First-principles data

According to PBEsol on r2SCAN+rVV10 geometries, a polar o-phase (Pca21) ZrO₂ (100) film with 4 layers of metal ions and vacuum on both sides (polar axis c, with 2 H2O taken up on each face per 26 Å² cell) (remark: not checked against measurements; sensitive to the arrangement of H) has an abs(E_vac(top face) − E_vac(bottom face)) of 0.00 eV.
According to CCSD(T)//PBE0-D3(BJ), the gas-phase reaction In(dmae) → In + dmae (dmae: 2-dimethylaminoethoxo) (remark: not checked against measurements; spin-orbit coupling is treated only roughly) has a bond strength as the dissociation enthalpy at T = 298 K of 382.4 kJ/mol.